Relaxed structures from a DFT study of these cases:
- solid Bi(C3H5O)3 (C3H5O has SMILES C=CC[O-]); molecules joined by long bonds, an ordered model of a disordered crystal
- gaseous Bi(C3H5O)3 (C3H5O has SMILES C=CC[O-]); an ordered model of a disordered crystal

They can include metastable forms, forms that only their symmetry keeps from distorting, and reference structures, such as a clean host or a free molecule. Many lattices were held, and may come from another functional.

The crystal (Bi(C3H5O)3), relaxed in rev-vdW-DF2 with the lattice free:
{"group": "P-1", "cell": {"a": 12.369, "b": 12.65, "c": 16.932, "alpha": 99.66, "beta": 96.91, "gamma": 117.48}, "sites": [["Bi", "2i", 0.0037, 0.1995, 0.7785], ["Bi", "2i", 0.2736, 0.1201, 0.2218], ["Bi", "2i", 0.3065, 0.4021, 0.7498], ["Bi", "2i", 0.4796, 0.5834, 0.604], ["C", "2i", 0.0067, 0.0468, 0.3131], ["C", "2i", 0.0068, 0.8281, 0.4646], ["C", "2i", 0.0315, 0.5431, 0.862], ["C", "2i", 0.0391, 0.8725, 0.7162], ["C", "2i", 0.0437, 0.8517, 0.791], ["C", "2i", 0.0622, 0.77, 0.0538], ["C", "2i", 0.0764, 0.29, 0.5995], ["C", "2i", 0.1235, 0.5501, 0.9165], ["C", "2i", 0.1306, 0.8761, 0.4872], ["C", "2i", 0.1369, 0.979, 0.0272], ["C", "2i", 0.1452, 0.8764, 0.0222], ["C", "2i", 0.1723, 0.6143, 0.6364], ["C", "2i", 0.1742, 0.7106, 0.613], ["C", "2i", 0.182, 0.4449, 0.4116], ["C", "2i", 0.1994, 0.314, 0.0947], ["C", "2i", 0.2077, 0.4998, 0.8948], ["C", "2i", 0.2287, 0.5669, 0.4294], ["C", "2i", 0.2491, 0.185, 0.8651], ["C", "2i", 0.2545, 0.3787, 0.4227], ["C", "2i", 0.2572, 0.6711, 0.2339], ["C", "2i", 0.2645, 0.6251, 0.7073], ["C", "2i", 0.2834, 0.7853, 0.2698], ["C", "2i", 0.3152, 0.1008, 0.406], ["C", "2i", 0.3156, 0.3732, 0.1416], ["C", "2i", 0.3181, 0.8879, 0.2277], ["C", "2i", 0.3455, 0.4209, 0.2333], ["C", "2i", 0.3483, 0.1931, 0.6281], ["C", "2i", 0.3677, 0.2948, 0.9172], ["C", "2i", 0.3816, 0.1389, 0.6801], ["C", "2i", 0.3974, 0.9391, 0.8696], ["C", "2i", 0.4227, 0.0878, 0.4448], ["C", "2i", 0.4336, 0.8681, 0.9019], ["C", "2i", 0.4371, 0.3083, 0.607], ["C", "2i", 0.4693, 0.8745, 0.5792], ["C", "2i", 0.4818, 0.3072, 0.9206], ["C", "2i", 0.4891, 0.1828, 0.1331], ["H", "2i", 0.0104, 0.6869, 0.0012], ["H", "2i", 0.0137, 0.5001, 0.7968], ["H", "2i", 0.0142, 0.8958, 0.8383], ["H", "2i", 0.0204, 0.3321, 0.6213], ["H", "2i", 0.029, 0.4207, 0.1196], ["H", "2i", 0.0394, 0.1239, 0.5075], ["H", "2i", 0.0649, 0.9884, 0.0544], ["H", "2i", 0.0714, 0.8288, 0.6703], ["H", "2i", 0.0724, 0.0303, 0.6717], ["H", "2i", 0.0775, 0.1003, 0.3721], ["H", "2i", 0.0799, 0.7922, 0.8077], ["H", "2i", 0.0814, 0.384, 0.3862], ["H", "2i", 0.0992, 0.5209, 0.6029], ["H", "2i", 0.104, 0.6993, 0.5617], ["H", "2i", 0.1201, 0.2987, 0.123], ["H", "2i", 0.1224, 0.7482, 0.0946], ["H", "2i", 0.141, 0.5931, 0.9821], ["H", "2i", 0.149, 0.3575, 0.5742], ["H", "2i", 0.1677, 0.6065, 0.4198], ["H", "2i", 0.1774, 0.8292, 0.4592], ["H", "2i", 0.1774, 0.2782, 0.0279], ["H", "2i", 0.1806, 0.1466, 0.9031], ["H", "2i", 0.1898, 0.9617, 0.5349], ["H", "2i", 0.1974, 0.0533, 0.0018], ["H", "2i", 0.2076, 0.4398, 0.9361], ["H", "2i", 0.2148, 0.8649, 0.9926], ["H", "2i", 0.2159, 0.3182, 0.4646], ["H", "2i", 0.2181, 0.6009, 0.7586], ["H", "2i", 0.2344, 0.5999, 0.2677], ["H", "2i", 0.2361, 0.3146, 0.363], ["H", "2i", 0.2379, 0.0084, 0.3713], ["H", "2i", 0.2466, 0.805, 0.6447], ["H", "2i", 0.2491, 0.1573, 0.6008], ["H", "2i", 0.2585, 0.6449, 0.1691], ["H", "2i", 0.2605, 0.4126, 0.2536], ["H", "2i", 0.2688, 0.1121, 0.8369], ["H", "2i", 0.2774, 0.1341, 0.4547], ["H", "2i", 0.2819, 0.8095, 0.335], ["H", "2i", 0.3055, 0.5783, 0.9092], ["H", "2i", 0.3118, 0.0567, 0.6948], ["H", "2i", 0.3223, 0.8563, 0.1634], ["H", "2i", 0.3284, 0.6315, 0.4544], ["H", "2i", 0.3404, 0.9729, 0.8977], ["H", "2i", 0.3427, 0.7208, 0.7293], ["H", "2i", 0.357, 0.3693, 0.9526], ["H", "2i", 0.3938, 0.8858, 0.5486], ["H", "2i", 0.3953, 0.3861, 0.1138], ["H", "2i", 0.4073, 0.843, 0.9585], ["H", "2i", 0.4076, 0.1571, 0.0828], ["H", "2i", 0.4083, 0.0446, 0.4965], ["H", "2i", 0.4127, 0.9648, 0.2592], ["H", "2i", 0.4164, 0.5201, 0.2514], ["H", "2i", 0.4236, 0.9648, 0.8134], ["H", "2i", 0.4337, 0.61, 0.0422], ["H", "2i", 0.4345, 0.2911, 0.5403], ["H", "2i", 0.4535, 0.832, 0.6309], ["H", "2i", 0.4556, 0.7143, 0.8524], ["H", "2i", 0.4656, 0.6587, 0.3607], ["H", "2i", 0.4797, 0.1749, 0.7094], ["H", "2i", 0.4946, 0.2342, 0.8857], ["O", "2i", 0.0249, 0.2109, 0.9078], ["O", "2i", 0.0589, 0.0004, 0.2559], ["O", "2i", 0.1339, 0.263, 0.6657], ["O", "2i", 0.17, 0.4337, 0.8112], ["O", "2i", 0.1957, 0.2203, 0.8019], ["O", "2i", 0.2295, 0.9308, 0.2299], ["O", "2i", 0.3131, 0.5432, 0.6847], ["O", "2i", 0.3483, 0.1825, 0.354], ["O", "2i", 0.3853, 0.4577, 0.4538], ["O", "2i", 0.3926, 0.3532, 0.2716], ["O", "2i", 0.3982, 0.3979, 0.6287], ["O", "2i", 0.4529, 0.144, 0.2036]]}

A free molecule (1 Bi, 9 C, 15 H and 3 O atoms), relaxed in rev-vdW-DF2:
28
pbc="F F F"
H -0.043 -1.049 2.56
H -1.61 -2.025 2.273
H 0.488 -2.264 0.34
H 0.779 -3.581 -0.956
H -1.111 0.853 -3.817
H -2.751 1.672 -3.485
H -2.856 0.053 1.913
H 2.86 -2.467 -1.628
H -2.177 1.868 -1.099
H -1.402 1.99 1.258
H -1.733 2.033 2.996
H 3.81 -0.992 0.152
H 2.869 -0.033 -1.007
H -0.411 0.092 -0.479
H 0.425 0.443 -2.012
O 0.185 1.492 2.541
O 1.964 -0.348 0.878
O 0.497 1.991 -0.602
C -1.11 -1.058 2.336
C 1.109 -2.666 -0.462
C -1.798 1.307 -3.098
C -1.783 0.077 2.14
C 2.238 -2.056 -0.824
C -1.482 1.398 -1.805
Bi 1.674 1.721 1.1
C -1.2 1.458 2.212
C 2.775 -0.799 -0.203
C -0.205 0.887 -1.22

A free molecule (1 Bi, 9 C, 15 H and 3 O atoms), relaxed in rev-vdW-DF2:
28
pbc="F F F"
H 3.177 -2.818 2.428
H 3.304 -1.481 1.132
H -1.635 2.536 1.553
H -1.154 2.363 3.347
H -3.263 1.72 -0.381
H -3.443 3.026 -1.709
H 1.735 -4.139 0.923
H 1.081 1.563 2.671
H -2.019 1.699 -3.205
H 2.26 -1.778 -1.028
H 1.881 -3.46 -1.514
H -0.052 2.02 -0.186
H 1.667 2.211 0.272
H -1.991 -0.746 -2.549
H -0.531 0.087 -2
O 0.283 -2.437 -0.761
O 1.046 0.267 0.215
O -1.943 -0.372 -0.509
C 2.911 -2.456 1.433
C -0.879 2.263 2.295
C -3.021 2.074 -1.385
C 2.138 -3.169 0.605
C 0.331 1.838 1.918
C -2.246 1.347 -2.191
Bi -0.448 -1.142 0.724
C 1.698 -2.687 -0.746
C 0.742 1.644 0.488
C -1.628 0.026 -1.84
